Computed values

InAlO3 (space group R32) (+1% biaxial strain in the (0001) plane, other dimensions held) was studied in PBEsol, where its ΔE vs. the undeformed cell equals 3.398 meV/atom and its average in-plane stress (σ$_{xx}$ + σ$_{yy}$)/2 (tensile > 0) equals 5.170 GPa.